[r2SCAN+rVV10] InMe3 adsorbed on GaN(0001), with OH on three in four of the top Ga atoms and H2O on the rest, coverage 0.95 per nm², intact (remark: the slab has an unscreened polarization field; the surface is metastable, as it has a lower form; a bond of the surface opens): net charge of the adsorbed species by Bader partitioning = -0.03 e, VL shift upon adsorption = 0.54 eV
[LAK on r2SCAN geometries] amorphous 1:1:2 indium-gallium-zinc oxide, O atom (bonded to 1 In and 3 Zn; 2.99 Å from the defect) at interstitial H (charge -1; as H on metal; nearest metals Zn at 1.7 Å, In at 2.0 Å, Zn at 2.5 Å, Ga at 3.1 Å and Zn at 3.1 Å) (remark: such values missed their lab check; a learned potential made the glass; usually not the lowest form at this charge): C_Q(¹⁷O) = -2.31 MHz